Computed values

Q: What does a mean-field microkinetic model on RPBE//rev-vdW-DF2 (worse than guessing on published processes) give for HfSi-on-HfSi(210) thermal ALD (Si-terminated surface, b < c < a) with HfF4 in the first half-cycle and SiH2Cl2 in the second (doses: 10 Pa for 2 s then 100 Pa for 10 s, with 5 s purges) (remark: this model missed its lab check; some by-products' volatility is assumed; no growth of HfSi; that may be false, as this functional puts deposition too far uphill)?
A: The net Hf growth per cycle (100 °C) is 0.00 atoms/nm², the net Si growth per cycle (100 °C) is 0.00 atoms/nm², the net Hf growth per cycle (200 °C) is 0.00 atoms/nm², the net Si growth per cycle (200 °C) is 0.00 atoms/nm², the net Hf growth per cycle (300 °C) is 0.00 atoms/nm² and the net Si growth per cycle (300 °C) is 0.00 atoms/nm².